Substitutional Cr on the Ga site (Cr_{Ga}) in beta-Ga2O3 in C2/m, No. 12 (charge +2, spin 1/2, on the Ga site with 4 O at a mean 1.84 Å, about Cs symmetry, nucleus: Ga with 6 O at 1.91 to 2.13 Å, 3.44 Å from the atom with the most spin, mean of 2 alike) was studied in r2SCAN on HSE06 geometries (remark: the isotropic part lacks core polarization; in a test radical the isotropic part was over 25% off the all-electron value), where its gallium-69 contact hyperfine constant equals 42.6 MHz and its b(⁶⁹Ga) (axial hf term, A∥ = a + 2b) equals 2.25 MHz.
A Ni interstitial defect (Ni_{i}) in gallium nitride (GaN) (charge +1, spin 1/2, about Cs symmetry, nucleus: Ga with 4 N at 1.94 to 1.95 Å, 3.92 Å from the atom with the most spin, mean of 2 alike) was studied in DD-PBE0 on HSE06 geometries (remark: the isotropic part lacks core polarization), where its gallium-69 contact hyperfine constant equals 57.2 MHz and its b(⁶⁹Ga) (axial hf term, A∥ = a + 2b) equals 4.63 MHz.
The vacancy–H complex (v_{In}–H_{i}) in indium gallium zinc oxide (InGaZnO4) in P2/m, No. 10 (Ga and Zn ordered in rows, charge -1, spin 1/2, on the In site with 6 O at a mean 2.19 Å, about Cs symmetry, nucleus: Ga with 5 O at 1.87 to 2.17 Å, 3.7 Å from the atom with the most spin, mean of 2 alike) was studied in HSE06 (remark: the isotropic part lacks core polarization), where its gallium-69 contact hyperfine constant equals -2.97 MHz and its b(⁶⁹Ga) (axial hf term, A∥ = a + 2b) equals 0.37 MHz.